Simulation summary

PuScO5 (C2/c, no. 15) was studied in r²SCAN, where its magnitude of the Pu spin magnetic moment with spin-orbit coupling equals 0.94 μB.
CmSbS (P4/nmm, no. 129) was studied in r²SCAN, where its absolute local spin moment on curium including SOC equals 6.55 μB.
PuLiRbCl6 (P-31c, no. 163) was studied in r2SCAN+U, where its magnitude of the Pu spin magnetic moment with spin-orbit coupling equals 3.68 μB and its net spin magnetic moment including spin–orbit interaction equals 3.86 μB per formula unit.
Within r²SCAN, OsK5O6 (C2/m, no. 12) is found to have a magnitude of the Os spin magnetic moment with spin-orbit coupling of 0.35 μB.
Al8Ir2Cr (Immm, no. 71) was studied in r²SCAN, where its magnitude of the Cr spin magnetic moment with spin-orbit coupling equals 1.38 μB.
Within r²SCAN, HfVSb (I4/mmm) is found to have a magnitude of the V spin magnetic moment with spin-orbit coupling of 1.22 μB.
Within r2SCAN+rVV10, PaLa2K3Se6 (C2/m, no. 12) is found to have a magnitude of the Pa spin magnetic moment with spin-orbit coupling of 1.14 μB.
Within r2SCAN+rVV10, PuI4 (P-1) is found to have a magnitude of the Pu spin magnetic moment with spin-orbit coupling of 4.20 μB and a magnitude of the I spin magnetic moment with spin-orbit coupling of 0.07 μB.
V2Cr2InTe8 (Imm2, no. 44) was studied in r2SCAN+rVV10, where its magnitude of the Cr spin magnetic moment with spin-orbit coupling equals 3.12 μB, its magnitude of the V spin magnetic moment with spin-orbit coupling equals 1.98 μB, its magnitude of the Te spin magnetic moment with spin-orbit coupling equals 0.17 μB and its net spin magnetic moment including spin–orbit interaction equals 9.21 μB per formula unit.
CoY6I10 (P-1, no. 2) was studied in r2SCAN+rVV10, where its magnitude of the Co spin magnetic moment with spin-orbit coupling equals 0.50 μB and its net spin magnetic moment including spin–orbit interaction equals 1.00 μB per formula unit.
Within r²SCAN, Pt2Pd3Mn3 (Cmmm, no. 65) is found to have a magnitude of the Mn spin magnetic moment with spin-orbit coupling of 4.10 μB and a net spin magnetic moment including spin–orbit interaction of 4.19 μB per formula unit.
CrW2B2 (P4/mbm, no. 127) was studied in r²SCAN, where its magnitude of the Cr spin magnetic moment with spin-orbit coupling equals 0.58 μB.